Compound & Space group & Functional & Result \\
\hline
C$_4$H$_{10}$CuN$_{12}$ & P2$_1$/c & r2SCAN+rVV10 shifted to the HSE06 gap & refractive index at 589 nm (at 21° from c) 1.61; refractive index at 589 nm (along b) 1.85; refractive index at 589 nm (at 22° from a) 1.86 \\
BaLaAuS3 & Pnma & r2SCAN+rVV10 shifted to the HSE06 gap & refractive index at 589 nm (along a) 2.74; refractive index at 589 nm (along b) 2.78; refractive index at 589 nm (along c) 2.68 \\
potassium copper palladium fluoride (KCuPdF$_6$) & P2 & r2SCAN shifted to the HSE06 gap & refractive index at 589 nm (along c) 1.54; refractive index at 589 nm (along a) 1.75; refractive index at 589 nm (along b) 1.90 \\
C5H6ClN3 & P21/c & r2SCAN+rVV10 shifted to the HSE06 gap & refractive index at 589 nm (at 21° from a) 1.53; refractive index at 589 nm (along b) 1.87; refractive index at 589 nm (at 15° from c) 1.99 \\
C$_8$H$_8$CuN$_{10}$O$_4$ & P2$_1$/c & r2SCAN+rVV10 shifted to the HSE06 gap & refractive index at 589 nm (at 42° from a) 1.64; refractive index at 589 nm (along b) 1.76; refractive index at 589 nm (at 33° from c) 1.95 \\
Hf2CoIrBi2 & Pm & r2SCAN shifted to the HSE06 gap & refractive index at 589 nm (along b) 4.98; refractive index at 589 nm (at 20° from c) 4.99; refractive index at 589 nm (at 30° from a) 5.01 \\
K2MnInCl6 & P-1 & r2SCAN+U+rVV10 shifted to the HSE06 gap & refractive index at 589 nm (at 33° from b) 1.84; refractive index at 589 nm (at 56° from a) 1.86; refractive index at 589 nm (at 31° from c) 1.92 \\
C$_{13}$H$_{15}$N$_3$O$_2$ & P2$_1$/m & r2SCAN+rVV10 shifted to the HSE06 gap & refractive index at 589 nm (along b) 1.57; refractive index at 589 nm (at 27° from a) 1.86; refractive index at 589 nm (at 15° from c) 1.89 \\